Simulation summary

Crystal & Space group & Case & Functional & Mean nearest-neighbour distance [Å] & Average distance from the Se site to its 2 nearest neighbors [Å] \\
\hline
CH$_3$N$_3$O$_2$Se & #2 & with the lattice vectors of CH$_3$N$_3$O$_2$S & r2SCAN+D3(BJ) & 1.266 & 1.611 \\